Calculated properties

α-cristobalite SiO2(101) surface with a single-silanol density of 4.9 nm⁻², reaction O-Y(C5H5)2* + O3 → O-Y(C5H5)(C5H5O3)* (oxidant's insertion; following O-H* + YCp3 → O-Y(C5H5)2* + CpH; the grafted Y is bonded to one O and one OH of the surface), surface supercell of 1.63 nm²
functional: HSE06-D3(BJ)//r2SCAN+rVV10
remark: not checked against measurements; one determinant describes ozone poorly
saddle-point energy relative to the separated reactants: -0.07 eV
reverse activation energy: 1.10 eV

decomposition of adsorbed Ru(CH2CHCHCH2)(CO)3 to adsorbed Ru(CH2CHCHCH2)(CO)2 and adsorbed CO on Ru(0001) with 10.1 preadsorbed O atoms per nm², A = 1.59 nm²
functional: rev-vdW-DF2
remark: this method missed its lab check on clean surfaces' barriers; a ligand is bound by another atom than usual; the barrier may be too high, as the path starts above the reactants' lowest state; the saddle has no imaginary mode on a rigid slab
energy barrier for the surface reaction from the adsorbed initial state: 0.46 eV